vdW-DF3-opt1 predicts that MgCdPt2O6 in R3 has an electron effective mass of 1.44 m_e.
DFT (PBEsol) predicts that CuAlSiSe4 in I-4 has an electron effective mass of 0.26 m_e.
PBEsol+D3 predicts that ordered AlTe0.5Se0.5 in R3m has an electron effective mass of 0.38 m_e.
r2SCAN meta-GGA gives InGaAl3Sb5 in R3m an electron effective mass of 0.07 m_e.
HSE06 hybrid DFT predicts that chalcopyrite LiGaSe2 has an electron effective mass of 0.26 m_e.
TASK gives RbLiMgO2 in C2/m an electron effective mass of 0.48 m_e.
DFT (PBEsol) predicts that Al3PAsSb in C222 has an electron effective mass of 0.20 m_e.
r²SCAN+D3(BJ) predicts that Ba3Ca2Bi2O2 in P-4m2 has an electron effective mass of 0.24 m_e.